Crystal; Space group; Case; Functional; Remark; Result
Cd4SSe2Te (100) surface; I-42m, tetragonal; 15.3 Å film; HISS; doubtful: it includes the strain energy of another functional's geometry; specific surface energy 0.75 J/m2
Co3Se4O10Cl2; C2/m, monoclinic; gallium-on-cobalt substitution (Ga_Co) (site 1 of 2), 1 in 6; r2SCAN; -; "unit cell dimension a 7.205 Å; lattice constant b 13.85 Å; lattice parameter c 5.842 Å; average distance from the dopant site to its 4 nearest neighbors 2.011 Å; lattice volume change on a per-atom basis -1.349 %"